Computed values

* nickel monosilicide in Pnma, molybdenum incorporated on the nickel sublattice (MoNi): DFT-r2SCAN (remark: not checked against measurements) formation energy relative to that of Mo's most stable site (extreme Ni-rich limit, where a native defect costs no energy) 0.00 eV, formation energy relative to that of Mo's most stable site (extreme Si-rich limit, where a native defect costs no energy) 0.00 eV, formation energy relative to that of Mo's most stable site (chemical potentials midway between their two extremes) 0.00 eV